Computed values

r2SCAN meta-GGA predicts that CdHgSSe(11-20) surface (#156) (t_film = 8.5 Å) has a surface formation energy of 0.25 J/m².
MEAM (force field) predicts that CoTi(001) surface (#63) (t_film = 7.9 Å) has a surface formation energy of 2.40 J/m².
HSE06 hybrid DFT predicts that Al2Co3Nb(110) surface (#123) (t_film = 7.8 Å) (remark: doubtful: it includes the strain energy of another functional's geometry) has a surface formation energy of 2.83 J/m².
SevenNet-l3i5 (machine-learned potential) predicts that the (10-11) surface of Rh3Sn4 (R-3m) (7.0 Å film) has a surface formation energy of 0.58 J/m².
PET-OMAD-S (machine-learned potential) gives the (101) surface of Mg4Sc5Rh (P4/mmm) (9.6 Å film) a surface formation energy of 1.17 J/m².
DFT-LDA predicts that the (11-20) surface of Ti3MoC3N (R3m) (4.5 Å film) (remark: doubtful: it includes the strain energy of another functional's geometry) has a surface formation energy of 3.75 J/m².
DFT-LDA gives Al2MoRu3(110) surface (#123) (t_film = 6.3 Å) (remark: doubtful: it includes the strain energy of another functional's geometry) a surface formation energy of 2.93 J/m².
DFT (PBEsol) gives AlCaNi(010) surface (#57) (t_film = 11.2 Å) a surface formation energy of 1.51 J/m².